Relaxed structures from a DFT study of Si on Sb's site at the Ga core of the 90° Shockley partial in GaSb (F-43m)

They can include metastable forms and reference structures, such as a clean host or a free molecule. Learned potentials proposed many of the starting structures, and made any amorphous part.

The defect in the dipole's cell (Ga288Sb287Si), relaxed in r2SCAN:
576
Lattice="21.2393 -21.3152 0.0118 23.7565 21.3152 -0.032 0 0 17.3492" pbc="T T T"
Sb 22.122 -18.205 0.014
Ga 24.601 -17.309 0.013
Sb 24.489 -14.652 0.009
Sb 16.972 -14.635 0.011
Ga 19.482 -13.746 0.014
Ga 26.959 -13.722 0.003
Sb 11.88 -11.092 0.021
Sb 19.443 -11.083 0.009
Sb 26.921 -11.08 0
Ga 21.954 -10.204 0.006
Sb 29.427 -7.568 -0.005
Sb 21.984 -7.543 0.006
Ga 24.492 -6.655 0.002
Ga 31.919 -6.708 0.017
Ga 9.306 -6.614 0.017
Ga 16.982 -6.633 -0.001
Sb 31.965 -4.056 0.016
Sb 24.609 -3.994 0.001
Sb 9.218 -3.949 0.017
Ga 4.149 -3.103 0.018
Ga 19.654 -3.096 -0.001
Ga 27.12 -3.098 -0.006
Sb 19.998 -0.449 -0.002
Ga 1.231 0.451 0.034
Sb 22.841 3.105 -0.004
Sb 38.348 3.064 0.006
Si 15.504 3.234 0.011
Ga 17.769 3.976 0
Ga 25.365 4.009 -0.005
Ga 40.845 4.02 -0.009
Sb 18.048 6.625 0.007
Sb 33.095 6.606 0.023
Sb 25.494 6.667 -0.002
Ga 20.518 7.538 -0.003
Ga 28.015 7.547 0.002
Ga 35.625 7.527 -0.005
Sb 13.126 10.17 -0.016
Sb 20.565 10.192 0.002
Sb 28.061 10.212 -0.001
Ga 15.609 11.037 0.025
Ga 23.049 11.098 -0.007
Ga 30.578 11.1 0.012
Sb 23.02 13.758 -0.01
Sb 30.557 13.771 -0.004
Ga 18.053 14.569 -0.015
Ga 25.512 14.653 -0.012
Sb 25.408 17.313 -0.018
Ga 20.402 18.181 -0.016
Sb 3.774 -0.446 0.098
Ga 8.622 0.434 0.082
Ga 33.069 3.912 0.069
Sb 15.583 13.676 0.067
Ga 34.465 -3.264 0.188
Ga 15.03 0.896 0.323
Sb 34.984 -0.683 0.695
Ga 12.732 0.69 1.308
Sb 37.624 -0.659 1.919
Sb 13.229 -3.851 2.003
Sb 11.914 3.167 2.016
Ga 14.379 4.081 1.954
Sb 30.629 -11.107 2.145
Ga 13.175 -6.54 2.095
Ga 15.851 -3.01 2.128
Sb 31.102 -0.5 2.121
Sb 23.724 -0.442 2.147
Ga 26.273 0.46 2.091
Ga 42.513 0.473 2.14
Sb 19.104 3.111 2.134
Ga 7.04 4.052 2.121
Ga 9.427 7.579 2.095
Ga 24.121 18.194 2.148
Sb 18.388 -18.191 2.179
Ga 20.879 -17.291 2.183
Sb 20.751 -14.638 2.178
Sb 28.193 -14.625 2.153
Ga 15.656 -13.79 2.18
Ga 23.246 -13.755 2.174
Sb 15.65 -11.101 2.172
Sb 23.201 -11.099 2.171
Ga 33.131 -10.297 2.159
Ga 10.621 -10.158 2.193
Ga 18.174 -10.201 2.18
Ga 25.692 -10.205 2.172
Sb 33.114 -7.669 2.166
Sb 25.715 -7.552 2.169
Sb 10.636 -7.46 2.18
Sb 18.211 -7.527 2.185
Ga 20.74 -6.653 2.176
Ga 28.21 -6.676 2.162
Sb 5.457 -3.966 2.195
Sb 20.864 -3.989 2.181
Sb 28.302 -4.019 2.162
Ga 38.003 -3.275 2.168
Ga 30.797 -3.159 2.187
Ga 23.391 -3.092 2.167
Ga 7.968 -3.02 2.229
Sb 16.387 -0.39 2.211
Ga 5.088 0.457 2.248
Ga 18.887 0.458 2.202
Sb 4.6 3.101 2.171
Sb 26.628 3.107 2.151
Ga 36.932 3.862 2.168
Ga 21.604 3.994 2.157
Ga 29.199 3.968 2.16
Sb 29.291 6.643 2.162
Sb 36.883 6.572 2.157
Sb 14.358 6.706 2.16
Sb 21.753 6.651 2.164
Ga 16.838 7.545 2.157
Ga 31.836 7.507 2.205
Ga 24.25 7.557 2.165
Sb 16.853 10.18 2.187
Sb 24.299 10.218 2.165
Sb 31.867 10.203 2.179
Ga 19.326 11.078 2.169
Ga 26.804 11.114 2.164
Sb 19.29 13.728 2.169
Sb 26.786 13.779 2.161
Ga 21.763 14.632 2.16
Ga 29.295 14.683 2.167
Sb 21.652 17.288 2.15
Sb 23.775 20.854 2.159
Ga 35.588 -6.821 2.275
Sb 34.285 3.01 2.292
Sb 35.56 -4.189 2.375
Sb 7.679 -0.357 2.412
Ga 33.547 0.443 2.612
Sb 12.678 -0.362 3.854
Ga 12.084 -2.954 4.224
Sb 41.227 -0.465 4.245
Ga 29.87 0.446 4.241
Ga 38.652 0.452 4.201
Sb 15.418 3.121 4.232
Ga 10.697 4.103 4.202
Sb 24.482 -14.655 4.344
Sb 16.969 -14.648 4.343
Ga 19.481 -13.757 4.344
Ga 26.964 -13.77 4.336
Sb 19.446 -11.095 4.342
Sb 26.908 -11.124 4.336
Ga 29.392 -10.259 4.319
Ga 14.393 -10.153 4.33
Ga 21.956 -10.214 4.34
Sb 21.989 -7.554 4.337
Sb 29.382 -7.625 4.329
Sb 14.411 -7.458 4.302
Ga 31.882 -6.855 4.334
Ga 24.491 -6.657 4.335
Ga 16.955 -6.591 4.347
Sb 31.881 -4.237 4.331
Sb 24.608 -4 4.33
Sb 17.042 -3.915 4.349
Ga 19.619 -3.078 4.346
Ga 27.113 -3.108 4.327
Sb 27.381 -0.453 4.301
Ga 1.251 0.46 4.328
Sb 22.847 3.107 4.322
Sb 38.318 3.097 4.321
Sb 8.221 3.226 4.319
Ga 17.912 3.968 4.319
Ga 25.376 4.005 4.319
Ga 40.842 4.007 4.308
Sb 18.028 6.628 4.332
Sb 10.66 6.731 4.254
Sb 25.509 6.67 4.326
Ga 20.514 7.524 4.331
Ga 35.626 7.511 4.336
Ga 13.142 7.575 4.318
Ga 28.032 7.561 4.326
Sb 13.122 10.203 4.337
Sb 20.558 10.179 4.333
Sb 28.085 10.236 4.327
Ga 23.042 11.089 4.334
Ga 30.608 11.146 4.337
Sb 23.01 13.747 4.33
Sb 30.621 13.836 4.328
Ga 18.053 14.59 4.347
Ga 25.501 14.641 4.326
Sb 25.386 17.298 4.319
Ga 20.409 18.198 4.314
Sb 22.129 -18.202 4.351
Ga 24.608 -17.305 4.351
Sb 11.881 -11.103 4.355
Ga 9.389 -6.494 4.357
Sb 39.216 -4.075 4.362
Sb 9.418 -3.783 4.358
Ga 4.117 -3.116 4.351
Sb 3.76 -0.456 4.351
Sb 19.985 -0.434 4.415
Ga 15.161 0.453 4.384
Ga 22.532 0.456 4.355
Sb 30.43 3.063 4.356
Sb 33.089 6.596 4.406
Ga 15.62 11.022 4.363
Sb 15.603 13.652 4.406
Ga 34.29 -3.292 4.542
Ga 33.052 3.899 4.466
Ga 8.794 0.657 4.685
Sb 33.801 -0.698 5.066
Ga 11.081 0.648 5.685
Sb 31.149 -0.672 6.262
Sb 37.665 -0.505 6.434
Ga 42.493 0.457 6.419
Sb 11.824 3.139 6.366
Ga 14.313 3.996 6.444
Ga 9.433 7.569 6.441
Sb 18.361 -18.203 6.514
Ga 20.86 -17.306 6.518
Sb 20.739 -14.648 6.518
Sb 28.191 -14.617 6.521
Ga 23.237 -13.768 6.516
Ga 15.702 -13.739 6.511
Sb 15.673 -11.067 6.495
Sb 23.19 -11.111 6.512
Sb 30.633 -11.109 6.488
Ga 33.123 -10.266 6.518
Ga 10.621 -10.164 6.523
Ga 18.194 -10.188 6.506
Ga 25.681 -10.222 6.503
Sb 25.697 -7.572 6.506
Sb 33.111 -7.636 6.529
Sb 10.635 -7.468 6.522
Sb 18.227 -7.524 6.498
Ga 20.753 -6.654 6.504
Ga 28.191 -6.714 6.501
Ga 13.17 -6.546 6.492
Sb 28.253 -4.07 6.503
Sb 5.431 -4 6.51
Sb 20.877 -3.996 6.498
Sb 13.219 -3.854 6.478
Ga 30.743 -3.275 6.48
Ga 37.961 -3.172 6.51
Ga 23.404 -3.098 6.501
Ga 7.928 -3.047 6.505
Ga 15.812 -2.997 6.549
Sb 23.749 -0.45 6.511
Ga 26.256 0.479 6.491
Sb 4.602 3.115 6.509
Sb 19.116 3.094 6.501
Sb 26.607 3.123 6.499
Ga 21.626 3.984 6.495
Ga 29.159 4.005 6.494
Ga 37.037 3.991 6.527
Ga 7.055 4.063 6.515
Sb 14.33 6.648 6.483
Sb 21.752 6.646 6.5
Sb 29.276 6.67 6.505
Sb 36.948 6.66 6.503
Ga 16.818 7.513 6.504
Ga 24.253 7.544 6.496
Ga 31.813 7.546 6.541
Sb 16.842 10.158 6.531
Sb 24.298 10.206 6.499
Sb 31.858 10.228 6.515
Ga 19.324 11.052 6.502
Ga 26.803 11.096 6.497
Sb 19.298 13.7 6.5
Sb 26.775 13.759 6.493
Ga 21.762 14.64 6.496
Ga 29.281 14.655 6.491
Sb 21.656 17.301 6.488
Ga 24.128 18.206 6.488
Sb 23.801 20.87 6.464
Ga 35.597 -6.809 6.58
Sb 35.566 -4.177 6.649
Sb 7.34 -0.432 6.613
Ga 4.861 0.454 6.557
Ga 18.676 0.452 6.577
Sb 34.517 3.062 6.636
Sb 16.073 -0.339 6.729
Ga 35.237 0.489 6.945
Sb 11.074 -0.408 8.202
Ga 30.133 0.45 8.543
Sb 14.444 -7.509 8.639
Ga 11.719 -3.001 8.552
Sb 27.548 -0.456 8.593
Sb 41.386 -0.467 8.626
Ga 38.902 0.436 8.554
Sb 30.465 3.093 8.636
Ga 10.696 4.08 8.557
Sb 10.65 6.708 8.611
Sb 22.124 -18.205 8.689
Ga 24.604 -17.309 8.688
Sb 24.49 -14.652 8.684
Sb 16.972 -14.635 8.686
Ga 19.482 -13.745 8.688
Ga 26.959 -13.723 8.678
Sb 11.88 -11.093 8.696
Sb 19.442 -11.081 8.683
Sb 26.922 -11.08 8.675
Ga 14.404 -10.188 8.668
Ga 21.953 -10.204 8.681
Ga 29.416 -10.215 8.657
Sb 29.428 -7.569 8.671
Sb 21.984 -7.544 8.68
Ga 24.492 -6.655 8.676
Ga 31.921 -6.712 8.692
Ga 9.305 -6.616 8.691
Ga 16.983 -6.638 8.673
Sb 31.966 -4.059 8.691
Sb 39.207 -4.104 8.654
Sb 9.217 -3.951 8.692
Sb 17.104 -3.977 8.666
Sb 24.609 -3.994 8.676
Ga 4.15 -3.101 8.693
Ga 19.656 -3.105 8.673
Ga 27.12 -3.098 8.668
Sb 20.01 -0.458 8.672
Ga 1.231 0.451 8.709
Ga 22.522 0.458 8.656
Sb 8.273 3.108 8.66
Sb 22.847 3.105 8.67
Sb 38.348 3.064 8.681
Sb 15.511 3.237 8.677
Ga 33.067 3.912 8.744
Ga 17.991 4.049 8.673
Ga 25.371 4.01 8.67
Ga 40.845 4.02 8.665
Sb 33.094 6.606 8.698
Sb 18.063 6.684 8.68
Sb 25.495 6.668 8.673
Ga 13.137 7.544 8.651
Ga 28.017 7.548 8.677
Ga 35.625 7.527 8.669
Ga 20.547 7.559 8.672
Sb 13.125 10.173 8.66
Sb 20.573 10.208 8.677
Sb 28.061 10.213 8.673
Ga 15.611 11.036 8.7
Ga 23.058 11.106 8.668
Ga 30.578 11.1 8.687
Sb 15.583 13.675 8.742
Sb 23.023 13.763 8.665
Sb 30.556 13.77 8.67
Ga 18.054 14.569 8.66
Ga 25.515 14.656 8.663
Sb 25.409 17.315 8.656
Ga 20.402 18.181 8.658
Sb 3.773 -0.445 8.773
Ga 8.603 0.431 8.755
Ga 34.465 -3.265 8.863
Ga 14.952 0.675 9.004
Sb 34.984 -0.684 9.37
Ga 12.665 0.658 10.016
Sb 37.624 -0.659 10.594
Sb 13.231 -3.854 10.679
Sb 11.88 3.148 10.702
Sb 28.193 -14.625 10.83
Ga 23.246 -13.755 10.849
Sb 15.65 -11.102 10.846
Sb 23.201 -11.099 10.845
Sb 30.63 -11.107 10.822
Ga 33.133 -10.302 10.842
Ga 25.692 -10.205 10.847
Sb 33.115 -7.673 10.842
Sb 25.715 -7.552 10.844
Ga 28.209 -6.675 10.836
Ga 13.175 -6.543 10.77
Sb 28.302 -4.018 10.837
Ga 38.003 -3.275 10.843
Ga 23.391 -3.092 10.841
Ga 15.86 -3.036 10.815
Sb 31.102 -0.5 10.795
Sb 23.727 -0.442 10.824
Ga 26.276 0.461 10.766
Ga 42.513 0.473 10.815
Sb 4.604 3.102 10.847
Sb 19.14 3.103 10.848
Sb 26.626 3.108 10.829
Ga 36.931 3.862 10.842
Ga 21.635 3.998 10.844
Ga 29.198 3.968 10.836
Ga 7.045 4.052 10.803
Ga 14.295 4.135 10.833
Sb 29.291 6.643 10.837
Sb 36.882 6.572 10.831
Sb 14.351 6.748 10.85
Sb 21.757 6.655 10.844
Ga 9.425 7.579 10.779
Ga 24.254 7.56 10.842
Sb 24.301 10.22 10.841
Ga 19.328 11.08 10.847
Ga 26.806 11.115 10.84
Sb 19.29 13.729 10.844
Sb 26.787 13.779 10.836
Ga 21.763 14.633 10.836
Ga 29.296 14.683 10.842
Sb 21.652 17.288 10.825
Ga 24.121 18.194 10.823
Sb 23.776 20.854 10.834
Sb 18.388 -18.191 10.854
Ga 20.88 -17.291 10.857
Sb 20.751 -14.638 10.852
Ga 15.655 -13.791 10.855
Ga 10.621 -10.159 10.868
Ga 18.174 -10.201 10.855
Sb 10.636 -7.461 10.855
Sb 18.21 -7.528 10.861
Ga 20.74 -6.655 10.851
Sb 5.457 -3.966 10.87
Sb 20.864 -3.992 10.857
Ga 30.797 -3.159 10.861
Ga 7.967 -3.02 10.905
Sb 16.41 -0.421 10.915
Ga 18.904 0.448 10.873
Ga 5.087 0.457 10.925
Ga 16.848 7.548 10.856
Ga 31.836 7.507 10.88
Sb 16.853 10.183 10.866
Sb 31.866 10.203 10.854
Ga 35.589 -6.823 10.951
Sb 34.284 3.01 10.966
Sb 35.56 -4.19 11.05
Sb 7.677 -0.358 11.091
Ga 33.547 0.443 11.286
Sb 12.683 -0.373 12.551
Ga 12.082 -2.965 12.902
Sb 41.226 -0.465 12.92
Ga 29.869 0.446 12.916
Ga 38.652 0.452 12.876
Ga 10.701 4.094 12.917
Sb 10.662 6.725 12.934
Sb 22.129 -18.202 13.025
Ga 24.608 -17.305 13.026
Sb 24.482 -14.656 13.019
Sb 16.969 -14.648 13.018
Ga 19.481 -13.757 13.019
Ga 26.963 -13.77 13.014
Sb 11.881 -11.103 13.03
Sb 19.446 -11.095 13.017
Sb 26.907 -11.124 13.011
Ga 29.391 -10.258 12.996
Ga 14.393 -10.153 13.005
Ga 21.955 -10.214 13.014
Sb 21.988 -7.554 13.013
Sb 29.381 -7.625 13.004
Sb 14.411 -7.459 12.978
Ga 31.882 -6.855 13.009
Ga 24.491 -6.657 13.01
Ga 16.957 -6.595 13.027
Ga 9.389 -6.495 13.033
Sb 31.881 -4.237 13.005
Sb 39.216 -4.076 13.037
Sb 24.608 -4 13.005
Sb 17.044 -3.922 13.04
Sb 9.416 -3.785 13.034
Ga 4.117 -3.116 13.026
Ga 19.619 -3.078 13.021
Ga 27.112 -3.107 13.002
Sb 3.762 -0.456 13.029
Sb 27.381 -0.453 12.976
Ga 1.252 0.46 13.004
Ga 22.534 0.456 13.03
Sb 15.417 3.117 13.007
Sb 22.848 3.107 13.017
Sb 30.429 3.063 13.031
Sb 38.317 3.097 12.995
Sb 8.222 3.224 13.005
Ga 17.912 3.966 13.016
Ga 25.376 4.005 13.001
Ga 40.842 4.007 12.982
Sb 18.028 6.627 13.026
Sb 25.509 6.67 13.004
Ga 20.513 7.523 13.011
Ga 35.626 7.511 13.011
Ga 13.144 7.569 13.036
Ga 28.032 7.561 13.002
Sb 13.122 10.199 13.023
Sb 20.557 10.178 13.01
Sb 28.085 10.235 13.003
Ga 15.62 11.02 13.045
Ga 23.042 11.089 13.01
Ga 30.608 11.146 13.012
Sb 23.01 13.747 13.005
Sb 30.621 13.835 13.003
Ga 18.053 14.589 13.023
Ga 25.501 14.641 13.001
Sb 25.386 17.298 12.993
Ga 20.408 18.198 12.989
Sb 19.988 -0.434 13.095
Ga 15.171 0.445 13.07
Ga 33.051 3.899 13.141
Sb 33.089 6.596 13.081
Sb 15.602 13.65 13.082
Ga 34.29 -3.292 13.216
Ga 8.803 0.655 13.362
Sb 33.801 -0.697 13.74
Ga 11.084 0.66 14.374
Sb 31.149 -0.672 14.936
Sb 37.665 -0.505 15.108
Ga 42.492 0.457 15.094
Sb 11.873 3.136 15.056
Ga 9.436 7.566 15.123
Sb 23.8 20.869 15.138
Sb 18.36 -18.203 15.188
Ga 20.859 -17.306 15.192
Sb 20.738 -14.649 15.192
Sb 28.192 -14.617 15.197
Ga 23.237 -13.768 15.19
Ga 15.702 -13.739 15.186
Sb 15.673 -11.067 15.17
Sb 23.189 -11.11 15.187
Sb 30.633 -11.11 15.162
Ga 33.122 -10.262 15.198
Ga 10.622 -10.163 15.198
Ga 18.195 -10.19 15.183
Ga 25.681 -10.222 15.177
Sb 25.697 -7.571 15.18
Sb 33.11 -7.634 15.205
Sb 10.636 -7.467 15.198
Sb 18.228 -7.526 15.177
Ga 20.753 -6.652 15.18
Ga 28.191 -6.714 15.175
Ga 13.171 -6.544 15.167
Sb 28.252 -4.069 15.177
Sb 5.431 -4 15.185
Sb 20.877 -3.994 15.175
Sb 13.222 -3.853 15.156
Ga 30.742 -3.274 15.154
Ga 37.961 -3.172 15.184
Ga 23.403 -3.098 15.176
Ga 7.929 -3.047 15.182
Ga 15.812 -2.974 15.232
Sb 23.747 -0.45 15.189
Ga 4.867 0.453 15.234
Ga 18.666 0.464 15.246
Ga 26.254 0.478 15.167
Sb 4.599 3.114 15.185
Sb 19.08 3.105 15.216
Sb 26.609 3.122 15.178
Ga 21.595 3.981 15.182
Ga 29.16 4.005 15.17
Ga 37.038 3.991 15.202
Ga 7.051 4.063 15.196
Sb 14.336 6.592 15.175
Sb 21.747 6.643 15.18
Sb 29.276 6.67 15.18
Sb 36.949 6.66 15.177
Ga 16.805 7.505 15.203
Ga 24.248 7.542 15.172
Ga 31.813 7.547 15.216
Sb 16.841 10.151 15.21
Sb 24.296 10.204 15.175
Sb 31.858 10.228 15.19
Ga 19.32 11.048 15.18
Ga 26.801 11.095 15.172
Sb 19.298 13.697 15.176
Sb 26.775 13.759 15.168
Ga 21.761 14.639 15.172
Ga 29.281 14.655 15.166
Sb 21.655 17.3 15.163
Ga 24.128 18.205 15.162
Ga 35.596 -6.809 15.255
Sb 35.566 -4.177 15.323
Sb 7.349 -0.431 15.293
Sb 34.517 3.062 15.31
Ga 14.407 3.915 15.325
Sb 16.068 -0.314 15.427
Ga 35.237 0.489 15.619
Sb 11.097 -0.4 16.883
Ga 11.72 -2.995 17.226
Ga 30.133 0.45 17.218
Ga 38.902 0.436 17.228
Ga 10.705 4.071 17.228
Ga 14.404 -10.186 17.343
Ga 29.415 -10.214 17.33
Sb 14.445 -7.508 17.314
Sb 39.207 -4.104 17.329
Sb 17.103 -3.971 17.341
Sb 27.548 -0.456 17.269
Sb 41.386 -0.467 17.301
Ga 22.512 0.458 17.331
Sb 8.277 3.109 17.334
Sb 30.467 3.093 17.311
Sb 10.66 6.703 17.284
Ga 13.153 7.539 17.323
